Computed values

rock-salt CsBr (space group Fm-3m) by r2SCAN+rVV10 → density ρ 3.75 g cm⁻³, cohesive energy of the solid 3.15 eV per atom; vs observed: CsBr (CsCl type, Pm-3m): density = 4.44 g/cm³ (293 K); CsBr (Pm-3m): cohesive energy = 139.7 kcal/mol